DFT results

MS-B86bl gives a Mn dopant on a Pd site (Mn_Pd) in cubic PdIn (space group Pm-3m, No. 221) (1 in every 16 substituted) (remark: doubtful) a net spin magnetization integrated over the cell of 3.329 μB.

mBEEF gives neutral Re on the Zr site (Re_Zr) in a sheet of ZrReS4 (36 atoms per supercell, pure elements as reference) (remark: doubtful: it includes the strain energy of another functional's geometry) a ΔEf of 2.55 eV.

mBEEF predicts that monoclinic BiSb5SeTe8 (space group Cm, No. 8) (remark: doubtful: it includes the strain energy of another functional's geometry) has an enthalpy of formation of -0.13 eV per atom.

r2SCAN+D4+SOC gives cubic MgLaCuZn (110) (space group F-43m, No. 216) (slab thickness = 9.7 Å) a γ_surf of 1.05 J/m2.

DFT-PBEsol gives an In dopant on a Ga site (In_Ga) (site 3 of 5) in orthorhombic Ga7BAs4Sb4 (space group Amm2, No. 38) (1 in every 14 substituted) a ΔE_sub of 0.35 eV.

DFT (r2SCAN) gives Y5Sc3P8 (space group R-3m) a V/N of 21.4 Å³/atom.

DFT-PBEsol predicts that a Ni dopant on a Rh site (Ni_Rh) in tetragonal RhPt2 (space group I4/mmm, No. 139) (1 in every 9 substituted) has a DOS near EF (about ±0.4 eV) of 1.557 states/eV per atom and a spin polarization around the Fermi energy of -3.56 %.

PET-MAD-S 1.6 (machine-learned potential) predicts that a Cl dopant on a B site (Cl_B) in monoclinic Y2Ru2BSi2 (space group C2/m, No. 12) (1 in every 4 substituted) has a ΔE_sub of 0.46 eV.

hybrid DFT (HSE06) predicts that VO2 (space group I4/m) has a largest single-site spin moment (m_max) of 0.880 μB.

DFT (r2SCAN) predicts that a Rh dopant on a Ni site (Rh_Ni) in rhombohedral MoNiAl10 (space group R-3, No. 148) (1 in every 4 substituted) has a lattice parameter along the a axis of 4.891 Å, a c of 26.02 Å, a ⟨d⟩ from the doped site to its 12 NNs of 2.763 Å and an atomic volume change ΔΩ/Ω0 of 0.144 %.

hybrid DFT (HSE06) gives tetragonal Sr3PbTe4 (110) (space group P4/mmm, No. 123) (slab thickness = 6.6 Å) a theoretical smallest valence-to-conduction band gap at the same k-point of 2.395 eV.

hybrid DFT (HSE06) gives an As dopant on a Bi site (As_Bi) in rhombohedral Sr3Bi2 (space group R-3, No. 148) (1 in every 12 substituted) a theoretical ε(lowest unoccupied) − ε(highest occupied) of 0.070 eV.

PBEsol+DMFT predicts that tetragonal FeRh2Co (space group I-4m2, No. 119) has a maximum dynamically screened moment of a d shell in the paramagnetic state of 2.097 μB and a max. d-shell μ_inst of 2.554 μB.

MS0 predicts that YSeS (space group P1) has a V/N of 25.0 Å³/atom.

hybrid DFT (HSE06) predicts that an Au dopant on an Ag site (Au_Ag) in tetragonal Ca2Ni3AgSb4 (space group P-4m2, No. 115) (1 in every 4 substituted) has a ΔE_sub of -0.27 eV.

DFT-PBEsol predicts that monoclinic Mg7PTe8 (space group Cm, No. 8) (large pair separation) has a theoretical widest band gap in the vicinity of the Fermi level of 0.663 eV and a theoretical ε(lowest unoccupied) − ε(highest occupied) of 0.663 eV.

BEEF-vdW gives a neutral Kr interstitial (Kr_i) in tetragonal Au3Ag12In (space group P4/mmm, No. 123) (32 atoms per supercell, pure elements as reference) (remark: doubtful: it includes the strain energy of another functional's geometry) a ΔEf of 9.02 eV.

DFT-PBEsol gives a Mo dopant on a Cd site (Mo_Cd) in stannite-type Cu2CdSnTe4 (1 in every 4 substituted) (remark: doubtful: the moment doesn't fit the electron count, so bands are partly filled on this k-mesh) a theoretical ε(lowest unoccupied) − ε(highest occupied) of 0.000 eV.

DFT-PBEsol predicts that monoclinic IrNi5 (110) (space group C2/m, No. 12) (slab thickness = 12.8 Å) has a DOS near EF (about ±0.2 eV) of 1.686 states/eV per atom, a spin polarization around the Fermi energy of -35.00 % and a largest single-site spin moment (m_max) of 0.657 μB.

hybrid DFT (HSE06) gives hexagonal Nb4AlSiC2 (11-20) (space group P-6m2, No. 187) (slab thickness = 4.7 Å) a DOS near EF (about ±0.2 eV) of 0.310 states/eV per atom.

WC predicts that Zn substituting for Mg in MgRh2Si (space group P4/mmm) (1 in 8) has a DOS near EF (about ±0.4 eV) of 0.343 states/eV per atom.

PET-OMAD-S (machine-learned potential) predicts that neutral Bi on the Ag site (Bi_Ag) (site 2 of 3) in tetragonal Ca4Ag3Bi8 (space group P-4m2, No. 115) (30 atoms per supercell, pure elements as reference) has a ΔEf of 0.58 eV.

DFT-PBEsol predicts that monoclinic MnCoPdAu6 (space group Cm, No. 8) has a magnetization M of 0.68 μB per atom.

HSE06+D3(BJ) predicts that a neutral Mo vacancy in WMoS3Se (space group Cm) (36-atom cell) has a theoretical widest band gap in the vicinity of the Fermi level of 0.639 eV and a theoretical ε(lowest unoccupied) − ε(highest occupied) of 0.278 eV.